monoclinic C<sub>2</sub>H<sub>2</sub>O<sub>4</sub>·2H<sub>2</sub>O (P2<sub>1</sub>/c) / r2SCAN+rVV10 / H–O nearest-neighbor distance: 0.97 Å / C–O nearest-neighbor distance: 1.22 Å
cubic Y<sub>2</sub>ZnAl (Fm-3m) / r²SCAN / Y–Al nearest-neighbor distance: 3.11 Å / Y–Zn nearest-neighbor distance: 3.11 Å